amorphous InGaZnO4 with a low mass density of 4.75 g cm⁻³, Zn atom (bonded to 4 O; 3.79 Å from the defect) at an O vacancy holding one H (charge -1; as H on metal; the missing O was bonded to 1 In, 1 Ga and 1 Zn; nearest metals Zn at 1.6 Å, Ga at 2.0 Å, In at 2.5 Å, Ga at 3.2 Å and Zn at 3.7 Å) by HSE06 on r2SCAN geometries (remark: such values missed their lab check; a learned potential made the glass; metals trap two of the electrons, and in HSE06 such forms are almost never as stable as charge +1) → electric quadrupole interaction constant C_Q(⁶⁷Zn) -10.7 MHz